Compound  Symmetry  Method  Shear modulus (VRH average) [GPa]  Modulus of elasticity (Hill average) [GPa]  Elastic constant C11 [GPa]  Elastic constant C12 [GPa]  Elastic constant C13 [GPa]  Elastic constant C33 [GPa]
ordered AlTe0.25Se0.5S0.25  P3m1  MACE-MPA-0+D3(BJ) (machine-learned potential)  14.76  37.69  61.12  20.60  14.70  38.77